Calculations on O interstitial near the interfaces of HfO$_2$ on SiO$_2$ on Si(001) (d = 0.6 Å into Si from interface 1, upper SiO$_2$/Si(001) face, 2-fold Si coordination for q = 0, 2-fold for q = -2) with HSE (remark: one site in one model; one charge is only metastable; its rebonding leaves an atom further out short of a bond; the defect moves or rebonds away from this site; not converged with the cell's size; its depth differs with its charge; this method missed its lab check; includes rebonding) yield a vertical CTL (-1 → 0) referenced to the Si VBM of 0.57 eV, a Franck-Condon shift in the final state of the -1 → 0 charge transition of 3.00 eV and a configuration coordinate displacement ΔQ for the 0/-1 transition of 13.6 amu^½ Å.
Calculations on Al(C2H5)3 adsorbed on Al/Ni-terminated NiAl(110) precovered with 1.2 acac per nm² (1.64 nm² cell, acac: acetylacetonate) with RPBE//rev-vdW-DF2 (remark: the same calculation in rev-vdW-DF2 missed its lab check on clean surfaces) yield a ΔE$_{ads}$ (negative for stable adsorption) of 0.54 eV.
Calculations on Cr on B's site in Al7BN8 [Cm] (an ordered alloy) with r²SCAN with HSE06 band edges (remark: less sure for a partly filled d or f shell; the host's gap may be too narrow; this method missed its lab check) yield a double donor level (2+/+) above E$_v$ of 0.47 eV, a double donor level (2+/+) below E$_c$ of 4.62 eV, a donor level (+/0) above E$_v$ of 2.38 eV, a donor level (+/0) below E$_c$ of 2.71 eV, an acceptor level (0/-) above E$_v$ of 3.37 eV and an acceptor level (0/-) below E$_c$ of 1.72 eV.
With r²SCAN+rVV10, we obtain for the band of the symmetric Si-C stretch of CH3 bonded to Si (one mode per cell) at the reacting site after the step SiMe2(NMe2)2 → SiMe2(NMe2)* + NMe2* on pristine α-Al$_2$O$_3$(0001) (1.4 nm² surface cell) (remark: not checked against measurements; other bonds also changed, which the equation doesn't show; the product may have lower forms) an absolute IR intensity A per cell (E-field perpendicular to the surface) of 6.4 km/mol.
Calculations on the band of the antisymmetric Si-Cl stretch of Cl bonded to Si (3 modes per cell) at the reacting site after the step O-H* + Si2Cl6 → O-Si(SiCl3)Cl2* + HCl (SiCl3 = trichlorosilyl) on amorphous InGaZnO$_4$ with 6.9 OH/nm² (1.2 nm² surface cell) with r²SCAN+rVV10 (remark: not checked against measurements; one small patch, and a learned potential made the glass; the product may have lower forms) yield an absolute IR intensity A per cell (E-field perpendicular to the surface) of 21 km/mol.
With GGA-PBEsol, we obtain for the band of the bend of CH bonded to two C and Ru (mixed with the Si-O stretch of OH bonded to Ru and Si; the 5th highest in wavenumber of 5 such; 6 modes per cell) at the reacting site after the step O-H* + RuCp2 → O-Ru(C5H5)* + CpH on α-cristobalite SiO2(101) with 4.9 single silanols per nm² (1.6 nm² cell) (remark: such values missed their lab check in r2SCAN+rVV10; the product may have lower forms) a harmonic vibrational frequency (intensity-weighted average) of 819 cm^-1.
Calculations on a surface Hf atom (bonded to 6 O; 2.3 Å below the adsorbate-free surface's top heavy atom) beside intact adsorbed hexafluoroacetylacetone (enol) on hydroxylated monoclinic HfO2(-111), with 2.3 terminal OH, 2.3 bridging OH and 2.3 H2O per nm² (coverage 0.76 per nm²) with r²SCAN+rVV10 (remark: at best metastable, as a reacted form is lower; a bond of the surface opens) yield a shortest Hf–O bond length of 1.97 Å and a longest Hf–O bond length of 2.24 Å.
Calculations on gaseous Ge(OMe) (name: methoxogermanium) with binary-encounter-Bethe (BEB) theory on G0W0 levels//ωB97X-D3(BJ) (remark: this method missed its lab check) yield a peak total electron-impact ionisation cross-section of 8.78 Å².